First-principles data

HfVSb (I4/mmm) by HISS+SOC -> calculated energy gap 0.00 eV
A15 Ti3Ir, +1% uniaxial strain along [001] by HSE06 -> calculated energy gap 0.00 eV [experiment: unstrained Ti3Ir (A15, Pm-3n): band gap = 0 eV (a metal, no gap)]
triclinic C10H10Cl2HgN6O2 (P-1, no. 2), at 4.5 GPa by r2SCAN+rVV10 -> calculated energy gap 2.06 eV
Hf3Pd2Al3 (P-62m), -3% uniaxial strain along [1-100] by r2SCAN -> calculated energy gap 0.00 eV
tetragonal V4Mn (I4/m, no. 87) by BEEF-vdW -> calculated energy gap 0.00 eV
Ga2Al2NP3 (Cm), -1% biaxial strain in the (100) plane by WC -> calculated energy gap 0.21 eV
orthorhombic Pb2SnS3 (Pmmn, no. 59), -0.5% biaxial strain in the (001) plane by GW (G0W0 from r2SCAN) -> calculated energy gap 1.18 eV
NaBi2TaO6 (R3), R3 order with 46% unlike pairs by r2SCAN -> calculated energy gap 2.89 eV
monoclinic C6HCl2N3O6 (C2, no. 5), at 1.5 GPa by HSE06+D3 -> calculated energy gap 3.72 eV
rhombohedral CsLuO2 (R-3m, no. 166) by r2SCAN0 -> calculated energy gap 4.79 eV
Na2GeN2 (C2/m) by r2SCAN -> calculated energy gap 0.85 eV
tetragonal Li4Sr4Bi3Sb (I4mm, no. 107), +0.75% uniaxial strain along [100] by GLLB-SC -> calculated energy gap 1.70 eV
Sn2C7Si (Cm) by r2SCAN -> calculated energy gap 0.00 eV
monoclinic ordered Y3Sc0.5Ga0.5N4 (P2/m, no. 10), +3% biaxial strain in the (001) plane, other dimensions held by LDA -> calculated energy gap 0.25 eV
tetragonal Ba2FePbF6 (P4/mmm, no. 123), on the lattice of Ba2FePbO6 by HSE06 -> calculated energy gap 0.00 eV
orthorhombic AgSbSe (Pnma, no. 62), -1.6% uniaxial strain along [001] by B3LYP (remark: doubtful: the run may have ended in a false, metastable or unconverged electronic or spin state) -> calculated energy gap 0.26 eV